First-principles data

- AsB5N2P2 [I-4m2]: BLYP orientationally averaged effective hole mass (harmonic average) 0.319 m_0
- magnesium cadmium mercury selenide (MgCd2HgSe4) [Amm2]: MGGAC orientationally averaged effective hole mass (harmonic average) 0.370 m_0
- barium calcium tin telluride (BaCaSn2Te4) [P2/m]: DFT (PBEsol) orientationally averaged effective hole mass (harmonic average) 0.233 m_0, G_Hill 21.91 GPa, VRH Young's modulus 55.60 GPa, Poisson's ratio (Voigt–Reuss–Hill average) 0.269, longitudinal sound velocity vl (polycrystalline) 3.511 km/s
- CdCl2H2O2Zn [P3m1]: DFT (LDA) orientationally averaged effective hole mass (harmonic average) 1.312 m_0, G_Hill 16.18 GPa, VRH Young's modulus 44.33 GPa, c11 103.3 GPa, c12 64.25 GPa
- BrCl4Cs2OTa [I4mm]: DFT (r2SCAN) orientationally averaged effective hole mass (harmonic average) 1.402 m_0, highest Gamma-point phonon wavenumber of the calculated cell 930.4 cm⁻¹, alloy formation enthalpy from the I4mm parent compounds Cs2TaOCl5 and Cs2TaOBr5 -1.631 meV/atom
- Ge4HfNi4Ti2Zr [Pm]: vdW-DF3-opt2 orientationally averaged effective hole mass (harmonic average) 0.703 m_0, alloy formation enthalpy from the R3m parent compounds HfTiNi2Ge2 and ZrTiNi2Ge2 0.099 meV/atom
- GeKSb [P63mc]: TASK orientationally averaged effective hole mass (harmonic average) 0.483 m_0
- cesium copper selenide (CsCuSe) [Cmcm]: DFT (LDA) orientationally averaged effective hole mass (harmonic average) 0.458 m_0, G_Hill 7.13 GPa, VRH Young's modulus 19.12 GPa, Poisson's ratio (Voigt–Reuss–Hill average) 0.341, longitudinal sound velocity vl (polycrystalline) 2.552 km/s
- Au3NbSe2Te2 [Cmm2]: DFT (PBEsol) orientationally averaged effective hole mass (harmonic average) 0.293 m_0, G_Hill 18.56 GPa, VRH Young's modulus 47.20 GPa, Poisson's ratio (Voigt–Reuss–Hill average) 0.272, longitudinal sound velocity vl (polycrystalline) 2.708 km/s
- O4SSe3Te4 [Cm]: HSE06+D3(BJ) orientationally averaged effective hole mass (harmonic average) 0.490 m_0, highest Gamma-point phonon wavenumber of the calculated cell 646.1 cm⁻¹, alloy formation enthalpy from the P21/m parent compounds TeOSe and TeOS 1.243 meV/atom
- cadmium platinum oxide (Cd2PtO4) [Pbam]: TASK orientationally averaged effective hole mass (harmonic average) 1.218 m_0
- K3Na3O2S [Cm]: DFT (r2SCAN) (remark: doubtful) orientationally averaged effective hole mass (harmonic average) 7.088 m_0
- indium gallium sulfide (In3GaS4) [Cmcm]: DFT (PBEsol) orientationally averaged effective hole mass (harmonic average) 0.452 m_0, G_Hill 12.16 GPa, VRH Young's modulus 30.98 GPa, Poisson's ratio (Voigt–Reuss–Hill average) 0.274, longitudinal sound velocity vl (polycrystalline) 2.887 km/s
- strontium yttrium oxide (Sr3Y4O9) [R3]: TASK (remark: doubtful) orientationally averaged effective hole mass (harmonic average) 1.879 m_0
- Br4CaCl2Li2Mg [P1]: r2SCAN+D3(BJ) (remark: doubtful) orientationally averaged effective hole mass (harmonic average) 1.929 m_0
- zinc tin bromide (ZnSnBr6) [R-3]: DFT (r2SCAN) orientationally averaged effective hole mass (harmonic average) 0.650 m_0
- strontium calcium tin oxide (Sr3CaSn2O8) [Pm]: DFT (PBEsol) orientationally averaged effective hole mass (harmonic average) 2.885 m_0, G_Hill 56.13 GPa, VRH Young's modulus 144.9 GPa, highest Gamma-point phonon wavenumber of the calculated cell 584.6 cm⁻¹, alloy formation enthalpy from the Pbam parent compounds Ca2SnO4 and Sr2SnO4 6.106 meV/atom, Poisson's ratio (Voigt–Reuss–Hill average) 0.291
- As2NbO10Ta [Amm2]: DFT (r2SCAN) orientationally averaged effective hole mass (harmonic average) 1.774 m_0
- potassium lithium bismuth arsenide (K2Li4BiAs) [Pmm2]: DFT (PBEsol) orientationally averaged effective hole mass (harmonic average) 0.204 m_0, G_Hill 11.53 GPa, VRH Young's modulus 28.63 GPa, highest Gamma-point phonon wavenumber of the calculated cell 425.7 cm⁻¹, alloy formation enthalpy from the Pmmn parent compounds KLi2As and KLi2Bi 10.90 meV/atom, Poisson's ratio (Voigt–Reuss–Hill average) 0.241
- strontium molybdenum tungsten oxide (Sr2MoWO8) [I-4]: DFT (r2SCAN) orientationally averaged effective hole mass (harmonic average) 2.527 m_0, highest Gamma-point phonon wavenumber of the calculated cell 930.7 cm⁻¹, alloy formation enthalpy from the I41/a parent compounds SrWO4 and SrMoO4 0.146 meV/atom
- rubidium scandium oxide (RbScO2) [P4/nmm]: DFT (PBEsol) orientationally averaged effective hole mass (harmonic average) 1.767 m_0, G_Hill 28.31 GPa, VRH Young's modulus 74.01 GPa, c11 107.5 GPa, c12 69.80 GPa
- AgCuCdSiTe4 [I-4]: r2SCAN+SOC orientationally averaged effective hole mass (harmonic average) 0.158 m_0
- Br3ClH3I2La3 [Cm]: r2SCAN+D3(BJ) orientationally averaged effective hole mass (harmonic average) 2.191 m_0
- Be2Cd2SeTe3 [Fmm2]: DFT (PBEsol) orientationally averaged effective hole mass (harmonic average) 0.242 m_0, G_Hill 23.26 GPa, VRH Young's modulus 60.79 GPa, Poisson's ratio (Voigt–Reuss–Hill average) 0.307, longitudinal sound velocity vl (polycrystalline) 3.862 km/s
- AsGa2In3P4 [Imm2]: DFT (PBEsol) orientationally averaged effective hole mass (harmonic average) 0.123 m_0, G_Hill 36.48 GPa, VRH Young's modulus 93.29 GPa, Poisson's ratio (Voigt–Reuss–Hill average) 0.279, empirical-model Hv 5.509 GPa
- NaAgF6 [R-3]: DFT (r2SCAN) (remark: doubtful) orientationally averaged effective hole mass (harmonic average) 3.872 m_0
- AuPO4 (gold(III) phosphate) [I-4]: DFT (r2SCAN) (remark: doubtful: two programs disagree under PBEsol) orientationally averaged effective hole mass (harmonic average) 3.127 m_0
- rubidium magnesium gold selenide (RbMgAuSe2) [Cmme]: DFT (PBEsol) (remark: doubtful) orientationally averaged effective hole mass (harmonic average) 0.546 m_0
- Ag2Br2KLi2N [R-3m]: DFT (PBEsol) orientationally averaged effective hole mass (harmonic average) 0.928 m_0
- Ba2CdO3 [Immm]: mBJ (remark: doubtful) orientationally averaged effective hole mass (harmonic average) 1.193 m_0
- CsN2P [Fd-3m]: vdW-DF-cx (remark: doubtful) orientationally averaged effective hole mass (harmonic average) 0.663 m_0
- potassium gallium bismuth oxide (K2GaBiO4) [P2/m]: r2SCAN+rVV10 orientationally averaged effective hole mass (harmonic average) 1.013 m_0